DFT results

## Mg4VO5(310) surface (space group I4/m, tetragonal), Mg4VO5 termination above Mg4VO5, from the bulk band edges
r2SCAN+U results
VBM depth below vacuum: 2.40 eV

## C8H6Br2CdN4(001) surface (space group Cmcm, orthorhombic), Br termination above CdC8N4H6, from the bulk band edges
r2SCAN+rVV10 results
VBM depth below vacuum: 7.37 eV

## AlGeTe3(10-13) surface (space group P-31m, trigonal), Te termination above Te, a half-occupied layer of Ge, Te, Al, Te and Te, from the bulk band edges
hybrid DFT (HSE06) results
VBM depth below vacuum: 5.73 eV

## Y7ScO12 (space group C2/c), (110) surface, ending in YO3 over Y2O3, from the bulk band edges
hybrid DFT (HSE06) results
VBM depth below vacuum: 5.73 eV

## Hg2CdSeS2(100) surface (space group Cmc21, orthorhombic), HgS termination above CdSe, from the bulk band edges
r2SCAN+rVV10 results
VBM depth below vacuum: 5.20 eV

## GaVO4 (space group I-4), (112) surface, ending in O over GaV, from the bulk band edges
hybrid DFT (HSE06) results
VBM depth below vacuum: 9.93 eV

## Ni4Nb2O9 (space group Pbcn), (001) surface, ending in half a plane of Ni over O, O, O, Nb, Ni, 3 O, Ni, Nb, O, O, O and 2 Ni, from the bulk band edges
r2SCAN+U results
VBM depth below vacuum: 4.93 eV

## Cu3VSe4(111) surface (space group P-43m, cubic), 3 Cu termination above Se, from the bulk band edges
DFT (r2SCAN) results
VBM depth below vacuum: 5.80 eV

## SrIrO4(010) surface (space group C2/c, monoclinic), SrO2 termination above Ir, from the bulk band edges
DFT (r2SCAN) results
VBM depth below vacuum: 4.32 eV

## Ba2Sb3(10-1) surface (space group P21/c, monoclinic), Sb termination above 4 Sb, from the bulk band edges
r2SCAN+rVV10 results
VBM depth below vacuum: 3.74 eV

## SrMgP3O2N5(001) surface (space group P21/c, monoclinic), P termination above 2 N, from the bulk band edges
hybrid DFT (HSE06) results
VBM depth below vacuum: 6.29 eV

## KBiP2S7(100) surface (space group P21/c, monoclinic), S termination above S and BiS, from the bulk band edges
hybrid DFT (HSE06) results
VBM depth below vacuum: 7.06 eV

## Nb3O5(102) surface (space group Cc, monoclinic), Nb3O5 termination above Nb3O5, from the bulk band edges
hybrid DFT (HSE06) results
VBM depth below vacuum: 4.76 eV

## Cs4B9S9(100) surface (space group P-1, triclinic), Cs3S termination above S, from the bulk band edges
DFT (r2SCAN) results
VBM depth below vacuum: 4.61 eV

## Ca5CuO6 (space group C2/m), (10-1) surface, ending in O over Ca5CuO4, from the bulk band edges
hybrid DFT (HSE06) results
VBM depth below vacuum: 4.71 eV

## BaMg2OsH8(102) surface (space group P42/mmc, tetragonal), a half-occupied layer of H termination above Mg, from the bulk band edges
hybrid DFT (HSE06) results
VBM depth below vacuum: 5.46 eV